Calculated properties

| formula | space group | system | method | remark | result |
|---|---|---|---|---|---|
| diamond cubic Si | Fd-3m | Sn on Si's site next to a vacancy of Si, charge 0, spin 1, about D3d symmetry, nucleus: Si with 4 Si at 2.36 to 2.39 Å, 3.92 Å from the atom with the most spin, mean of 6 alike | DD-PBE0 on HSE06 geometries | the ground state is unsure | spin density integrated over the atom's Voronoi cell 0.013 electrons |
| 4H-SiC | - | complex of interstitial O and interstitial H (O$_{\mathrm{i}}$–H$_{\mathrm{i}}$), 4H polytype, charge 0, spin 1/2, about C1 symmetry, nucleus: Si with 4 C at 1.87 to 1.90 Å, 2.75 Å from the atom with the most spin | HSE06 | this charge is never the stable one | spin density integrated over the atom's Voronoi cell 0.061 electrons; p-orbital spin population in the atom's PAW sphere 0.005 electrons; d contribution to the site's PAW-sphere spin magnetisation 0.013 electrons |
| m-HfO$_{2}$ | - | complex of a vacant O site and N replacing O (Va$_{\mathrm{O}}$–N$_{\mathrm{O}}$), charge 0, spin 1/2, on the O site with 4 Hf at a mean 2.20 Å and the O site with 3 Hf at a mean 2.08 Å, about C1 symmetry, nucleus: Hf with 5 O at 2.07 to 2.17 Å and 1 N at 2.12 Å, 4.1 Å from the atom with the most spin | DD-PBE0 on HSE06 geometries | - | spin density integrated over the atom's Voronoi cell 0.171 electrons |
| alpha-quartz SiO$_{2}$ | No. 154 | Al replacing Si (Al$_{\mathrm{Si}}$), charge +1, spin 1, about C2 symmetry, nucleus: Si with 4 O at 1.60 to 1.61 Å, 3.73 Å from the atom with the most spin, mean of 2 alike | HSE06 | HSE06, which gave the structure, may spread the hole too far | spin density integrated over the atom's Voronoi cell -0.001 electrons; p-orbital spin population in the atom's PAW sphere -0.001 electrons |
| beta-Si$_{3}$N$_{4}$ | - | complex of interstitial O and Al replacing Si (O$_{\mathrm{i}}$–Al$_{\mathrm{Si}}$), charge +1, spin 1, about C1 symmetry, nucleus: Si with 4 N at 1.71 to 1.78 Å, 1.78 Å from the atom with the most spin | HSE06 | - | spin density integrated over the atom's Voronoi cell -0.001 electrons; N$_{s}$↑ − N$_{s}$↓ in the atom's PAW sphere -0.003 electrons; p-orbital spin population in the atom's PAW sphere -0.006 electrons; d contribution to the site's PAW-sphere spin magnetisation 0.004 electrons |
| sinoite (Si$_{2}$N$_{2}$O) | - | complex of interstitial H and Al replacing Si (H$_{\mathrm{i}}$–Al$_{\mathrm{Si}}$), charge -1, spin 1/2, about C1 symmetry, nucleus: Si with 1 O at 1.62 Å and 3 N at 1.71 to 1.73 Å, 2.89 Å from the atom with the most spin | r2SCAN on HSE06 geometries | this charge is never the stable one | spin density integrated over the atom's Voronoi cell -0.001 electrons |
| GaN | - | antisite Ga on the N sublattice (Ga$_{\mathrm{N}}$), charge +3, spin 1/2, about Cs symmetry, nucleus: Ga with 2 N at 2.13 Å and 3 Ga at 2.38 to 2.39 Å, part of the defect and with the most spin | PBEsol on HSE06 geometries | this charge is never the stable one | spin density integrated over the atom's Voronoi cell 0.292 electrons |